Simulation summary

r2SCAN meta-GGA run on Ti2CuH2 (I4/mmm), (100) surface, 6.2 Å film finished: computed band gap = 0.00 eV
B3LYP run on La₆SeSO₆ (R3, #146) finished: computed band gap = 1.25 eV
HSE06 hybrid DFT run on Zr2TiIr2In3 (Amm2) finished: computed band gap = 0.00 eV
DFT (PBEsol) run on Ag₂GaAl₄(112̄0) surface (R3̄m, #166), 4.5 Å film finished: computed band gap = 0.00 eV